Crystal  Symmetry  System  Method  Result
GaSb, doped with 10^20.01 cm⁻³ Zn, grown at 700 °C with anion share 0.7 and 10^−1 bar of hydrogen, annealed at 400 °C  -  -  HSE (33% exact exchange) with PBEsol spin-orbit shift  acceptor ionization energy 0.0106 eV
Pb2CdO2Cl2  C2/m  -  r2SCAN+rVV10  volumetric mass density 6.99 g cm⁻³; E_hull (compound itself excluded from the hull) -33 meV/atom; atomisation energy per atom 3.70 eV/atom
SbAsSe3  P21/c  -  r2SCAN+rVV10  V/N 27.6 A^3/atom
CaCeBi2O6  C2/m  -  r2SCAN meta-GGA  volumetric mass density 7.21 g cm⁻³; E_hull (compound itself excluded from the hull) 93 meV/atom; atomisation energy per atom 5.10 eV/atom
Si: silicon with 3 Si removed, in charge state −2, structure 214ba9  -  -  Ours   (PBEsol)  energy referenced to the starting point -1.70 eV
Cu2MgGeO4  C2/c  -  r2SCAN meta-GGA  magnetic moment per atom 0.00 Bohr magnetons per atom
Na2SnS3  C2/c  -  r2SCAN meta-GGA  V/N 21.0 A^3/atom
MgIrP  Pnma  (112) slab  PET-MAD  transition-state energy E_TS for dissociative adsorption of H2O (ML force field for both relaxation and energies) -0.47 eV; ΔE_ads of undissociated H2O (relaxed and computed with an ML potential) -0.99 eV; machine-learned force field (MLFF) energy of side-by-side H2O dissociation products at MLFF-optimized geometries -1.50 eV